BiAl(BO3)2 (C2)
functional: r²SCAN
theoretical band gap: 4.64 eV

rhombohedral Li5H4F (R3m)
functional: DD-r2SCANH
excess of the least direct gap over the band gap by DD-r2SCANH: 0.12 eV

cubic Mn3GeS4 (Pm-3m)
functional: HSE
theoretical least direct gap: 0.35 eV

AlGe2Se (P-3m1)
functional: HSE
theoretical band gap: 0.98 eV

rhombohedral KPd2S3 (R-3m)
functional: r²SCAN
volume: 22.9 Å³ per atom

Zr4B2SbTe (P-6m2)
functional: r2SCAN+rVV10
theoretical band gap: 0.00 eV

monoclinic CuTh2Te6 (Pm)
functional: r2SCAN+rVV10, from the Fermi surface
mean plasma frequency: 3.83 eV

tetragonal NaSn2 (P4/nmm)
functional: r²SCAN
formation energy: -0.12 eV per atom
experimental value: NaSn2 (phase not stated): formation enthalpy -20 kcal/mol (298 K)